| Crystal | Case | Theory | Remark | Result |
|---|---|---|---|---|
| H-terminated Si(111) (one H per surface Si atom) | etch step (*Si)GeHF2 + HCl(g) → *SiH + GeHClF2(g) (HCl breaking the last Ge-Si back bond), cell area 1.15 nm² | transition-state theory on HSE06-D3(BJ)//r2SCAN+rVV10 with a CCSD(T) cluster correction | r2SCAN+rVV10 missed its lab check on barriers | decadic logarithm of the barrier-crossing frequency per vacant site in s⁻¹ from the gas at 1 Torr and 25 °C -27.7; decadic logarithm of the barrier-crossing frequency per vacant site in s⁻¹ from the gas at 1 Torr and 250 °C -14.7; decadic logarithm of the barrier-crossing frequency per vacant site in s⁻¹ from the gas at 1 Torr and 600 °C -7.7; log10 of the rate constant in s⁻¹ for reaction from the adsorbed state at 25 °C -22.0; log10 of the rate constant in s⁻¹ for reaction from the adsorbed state at 250 °C -7.6 |
| α-quartz SiO2(0001) surface with 9.7 F atoms/nm² | etch step (*O)2SiF2 + HF(g) → (*O)SiF3 + *OH (HF breaking the Si-O back bond), cell area 1.44 nm² | transition-state theory on RPBE//r2SCAN+rVV10 | r2SCAN+rVV10 missed its lab check on barriers | decadic logarithm of the barrier-crossing frequency per vacant site in s⁻¹ from the gas at 1 Torr and 25 °C -18.4; decadic logarithm of the barrier-crossing frequency per vacant site in s⁻¹ from the gas at 1 Torr and 250 °C -9.4; decadic logarithm of the barrier-crossing frequency per vacant site in s⁻¹ from the gas at 1 Torr and 600 °C -4.6 |
| Cl-passivated Si(001)-(2×1) | reaction H2(g) + Cl* → H* + HCl(g) (exchange with a surface group; the two bonds swap partners) at a surface Ge atom next to Si, 2.36 nm² supercell | transition-state theory on HSE06-D3(BJ)//r2SCAN+rVV10 with a ωB97M-V cluster correction | not checked against measurements; other bonds change too | log10 of the number of barrier crossings per second per free site from the gas at 1 Torr, 400 °C -9.8; log10 of the number of barrier crossings per second per free site from the gas at 1 Torr, 600 °C -6.6; log10 of the number of barrier crossings per second per free site from the gas at 1 Torr, 800 °C -4.6; log10 of the number of barrier crossings per second per free site from the gas at 1 Torr, 1000 °C -3.2 |
| β-Si3N4(0001) with 6.0 × 10¹⁴ NH2/cm² and 6.0 × 10¹⁴ NH/cm² | etch step (*N)2(*NH)SiF + H2O(g) → (*N)2SiF(OH)···*NH2 (H2O adding across the Si-N back bond (to *NH); biaxially strained by -2%), cell area 1.44 nm² | transition-state theory on rev-vdW-DF2//r2SCAN+rVV10 | r2SCAN+rVV10 missed its lab check on barriers | decadic logarithm of the barrier-crossing frequency per vacant site in s⁻¹ from the gas at 1 Torr and 25 °C -20.1; decadic logarithm of the barrier-crossing frequency per vacant site in s⁻¹ from the gas at 1 Torr and 250 °C -10.8; decadic logarithm of the barrier-crossing frequency per vacant site in s⁻¹ from the gas at 1 Torr and 600 °C -5.8; log10 of the rate constant in s⁻¹ for reaction from the adsorbed state at 25 °C -16.7; log10 of the rate constant in s⁻¹ for reaction from the adsorbed state at 250 °C -4.9; log10 of the rate constant in s⁻¹ for reaction from the adsorbed state at 600 °C 1.3 |
| bare germanium (001) wafer surface, 2×1 reconstructed | reaction Si3H8(g) → SiH(SiH3)2* + H* (dissociative adsorption) at the two atoms of one dimer (bare Ge and bare Ge), 2.56 nm² supercell | transition-state theory on HSE06-D3(BJ)//r2SCAN+rVV10 | r2SCAN+rVV10 missed its lab check on barriers | log10 of the number of barrier crossings per second per free site from the gas at 1 Torr, 300 °C 3.4; log10 of the number of barrier crossings per second per free site from the gas at 1 Torr, 400 °C 2.9; log10 of the number of barrier crossings per second per free site from the gas at 1 Torr, 500 °C 2.6; log10 of the rate constant in s⁻¹ from the adsorbed state at 300 °C 6.8; log10 of the rate constant in s⁻¹ from the adsorbed state at 400 °C 7.6; log10 of the rate constant in s⁻¹ from the adsorbed state at 500 °C 8.1 |